Calculated properties

1. CaAc3 (space group Pm-3m), (221) surface: DFT-PBE surface energy 0.67 J/m2
2. rock-salt CeP, (100) face: r2SCAN+rVV10 surface energy 1.07 J/m2
3. CsTh3Sb4 (space group R-3m), (0001) face, alternative slab cut: DFT-PBE surface energy 0.51 J/m2
4. LaIr3B2 (space group P6/mmm), (10-11) face: r2SCAN+rVV10 surface energy 1.90 J/m2
5. CsLiPt3Ga2 (space group P-4m2), (001) face: DFT-PBE surface energy 0.03 J/m2
6. SrCaPdO3 (space group Imm2), (112) face: r2SCAN+rVV10 (remark: may be polar) surface energy 1.44 J/m2
7. Zr2Al5Sn (space group P4/mmm), (101) face: DFT (r2SCAN) surface energy 1.45 J/m2
8. GaTe (space group P6_3/mmc), (0001) face: DFT (r2SCAN) surface energy 0.03 J/m2